r2SCAN on HSE06 geometries predicts that the Va_O-Va_O associate in θ-Al2O3 (C2/m, No. 12) (charge +1, spin 1/2, on the O site with 3 Al at a mean 1.83 Å and the O site with 3 Al at a mean 1.79 Å, about C1 symmetry, nucleus: Al with 3 O at 1.77 to 1.82 Å, 2.62 Å from the atom with the most spin) (remark: this charge is never the stable one) has a quadrupole coupling eQVzz/h of ²⁷Al of 9.54 MHz and a net spin on the atom (in its Voronoi cell) of 0.081 electrons.
r2SCAN+rVV10 gives a wurtzite Al0.86B0.14N(0001) film sandwiched between Ta-terminated TaN(111) electrodes under short-circuit conditions (film 8 cation layers thick, zigzag-chain ordering of the rarer cation, NaCl-type TaN coherently strained to the film, monodomain, layers numbered from the interface at the tail of P) (remark: not checked against measurements; an interface reacted) a density of states at the Fermi level in cation plane 7 of 0.0040 per eV per cation and a density of states at the Fermi level in cation plane 8 of 0.031 per eV per cation.
binary-encounter-Bethe (BEB) theory on G0W0 levels//ωB97X-D3(BJ) predicts that gaseous CFCl3 (name: trichlorofluoromethane) (remark: not checked against measurements) has an electron energy at the peak of the ionization cross section of 78 eV.
harmonic transition-state theory on RPBE//rev-vdW-DF2 predicts that the reaction NHN* → NH* + N* on Ir(100) has a log10 of the forward rate constant in s⁻¹ (200 °C) of 8.4, a log10 of the forward rate constant in s⁻¹ (300 °C) of 9.2, a log10 of the forward rate constant in s⁻¹ (400 °C) of 9.9 and a log10 of the backward rate constant in s⁻¹ (300 °C, per site at unit coverages) of 5.0.
ωB97M-V//ωB97X-D3(BJ) predicts that the gas-phase oxygen atom transfer reaction IrH(CO)3 + N2O → IrH(O)(CO)3 + N2 (remark: this method missed its lab check on transition metals' reaction enthalpies; a species has a lower, rearranged form) has a reaction enthalpy at 298 K of -75.0 kJ/mol, a Gibbs energy of reaction at 100 °C and 1 bar of -74.1 kJ/mol, a Gibbs energy of reaction at 200 °C and 1 bar of -73.9 kJ/mol, a Gibbs energy of reaction at 300 °C and 1 bar of -73.7 kJ/mol and a Gibbs energy of reaction at 400 °C and 1 bar of -73.5 kJ/mol.
HSE06+rVV10 on r2SCAN+rVV10 geometries gives one Cs atom on free-standing monolayer 1H-WS2 with O in place of one S of the upper face (remark: the same calculation in r2SCAN+rVV10 missed its lab check) a binding energy (at its deepest site, against the free atom, positive if bound) of 2.15 eV, an energy relative to the free atom (at the transition state for passing through) of 11.81 eV, an energy relative to an adatom on the pristine sheet (at its deepest site) of -0.51 eV and an energy relative to an adatom on the pristine sheet (at the transition state for passing through) of 13.45 eV.
rev-vdW-DF2 predicts that the band of the skeletal bend at N bonded to two C and two Ru (mixed with the rock of CH3 bonded to N; symmetric Ru-N stretch of N bonded to two C and two Ru; the highest in wavenumber of 3 such; one mode per cell) at the reacting site before the step NMe2* + H* → HNMe2 (earlier: HNMe2 dissociates at a bond to H) on clean Ru(0001) surface (A_cell = 1.0 nm²) (remark: not checked against measurements) has an infrared intensity (per cell, field normal to the surface) of 0.1 km/mol.
r2SCAN gives a SH-treated Ga dangling bond (N3 back-bonded) near the Si3N4/GaN interface on the polar faces (depth 0.6 Å in the GaN, Ga-polar (0001) face against Si3N4, interface 1) (remark: one site in one model; a metastable level in HSE06; the glass itself may hold the carrier; a lower structure may be missing; the passivant also bonds to other atoms; a nearby site is lower; a lower state of another sort isn't counted; the defect moves or rebonds away from this site; the carrier is trapped on other atoms nearby; its depth differs with its charge; the same calculation in HSE06 missed its lab check) a transition level above valence band of GaN (+1/0) of 0.37 eV.
DD-PBE0 on HSE06 geometries gives the Va_N-Ga_Al associate in wurtzite AlN (P63mc, No. 186) (charge +2, spin 1/2, about Cs symmetry, nucleus: Al with 3 N at 1.82 Å, 3.63 Å from the atom with the most spin) (remark: the isotropic part lacks core polarization) an isotropic ²⁷Al hyperfine coupling a of -7.36 MHz and an axial ²⁷Al hyperfine coupling b (A∥ = a + 2b) of 2.17 MHz.
RPBE predicts that diffusion of the pair of substitutional Sb and a vacancy on Si sites along the Σ11 (113)[1-10] symmetric tilt grain boundary in fluorite CoSi2 (remark: not checked against measurements; a lower path may exist) has a migration barrier (along [1-10]) of 2.34 eV, a migration barrier (along [33-2]) of 2.48 eV, a migration barrier in the easiest direction minus the bulk's of 0.80 eV and a migration barrier in the easiest direction minus the bulk's, plus the segregation energy of -1.39 eV.
RPBE//rev-vdW-DF2 gives the reaction CH3C(O)2CHC(CH3)O* → acac* + O* on Pt(111) (acac: acetylacetonate) (remark: not checked against measurements) a reaction energy (each species adsorbed separately) of -0.07 eV.
transition-state theory on rev-vdW-DF2//r2SCAN+rVV10 gives the reaction Si-H* + InCp → Si-In* + CpH (ligand exchange on a hydrogen-ended surface) on H-terminated Si(100)-(2×1) with one H per dimer atom (lateral cell size 1.18 nm²) (remark: not checked against measurements) a log10 of the rate constant of crossing the barrier in s⁻¹ (from the adsorbed state, 300 °C) of 3.7 and a log10 of the rate constant of crossing the barrier in s⁻¹ (from the adsorbed state, 400 °C) of 5.1.
HSE06 gives an Al vacancy near the interface of SiO2 on the polar faces of Al0.25Ga0.75N (0.6 Å into the Al0.25Ga0.75N from interface 1, the metal face, (0001), of Al0.25Ga0.75N against SiO2, at a site bonded to 3 N + 1 O) (remark: one site in one model; the defect moves or rebonds away from this site; this method missed its lab check) an isotropic N-14 hyperfine coupling of the atom with the most spin (charge state +4) of 34.2 MHz.
rev-vdW-DF2 gives an adlayer of atomic Cu on Al/Cu-terminated θ-CuAl2(101) (lateral cell area: 1.41 nm²) a work function (0.7 per nm²) of 4.60 eV and a mean Bader charge per adsorbate (0.7 per nm²) of -0.99 e.
r2SCAN predicts that P on C's site next to interstitial C in 4H-SiC (P63mc) (on the quasi-cubic site of C, net spin 1 μB at charge +2 and 0 μB at charge +1, in a metastable form at charge +1) (remark: the pair isn't bound at some charges; such barriers missed their lab check, and real ones can be far lower) has a classical capture barrier from the configuration-coordinate curves (hole capture at charge +1) of 0.03 eV and a Marcus capture barrier (hole capture at charge +1) of 0.06 eV.
r2SCAN+rVV10 gives a surface Si atom (bonded to 3 Ge, and to F of the adsorbate; 0.5 Å below the adsorbate-free surface's top heavy atom) beside reacted BF3 (split into BF2 (on Ge) and F (on Si)) on bare Si0.5Ge0.5(100), with buckled dimers (p(2×2)) (coverage 0.82 per nm²) (remark: one random arrangement of the alloy; other products may be lower) a shortest bond length Si-Ge of 2.39 Å, a longest bond length Si-Ge of 2.46 Å and a bond length Si-F (to the adsorbate) of 1.61 Å.